First-principles data

* Y<sub>2</sub>PbTe<sub>4</sub> in C2/m, no. 12, carriers: electrons, per-atom: 0.1: r2SCAN meta-GGA r2SCAN superconducting T<sub>c</sub> for n-type doping of 0.1 electrons/atom 0.2 K, r2SCAN superconducting transition temperature from anisotropic theory with 0.1 added electrons per atom 0.2 K, r2SCAN electron-phonon coupling constant λ at a doping of 0.1 electrons per atom 0.37, logarithmic moment ω<sub>log</sub> of the r2SCAN Eliashberg spectral function at a doping level of 0.1 e⁻/atom 7.9 meV